Simulation summary

Calculations on FeCo8Se3S5 [I4mm] with PBE (remark: doubtful: it includes the strain energy of another functional's geometry) yield an enthalpy of mixing ΔH_mix from the Fm-3m end members FeCo8S8 and FeCo8Se8 of 33.17 meV per atom.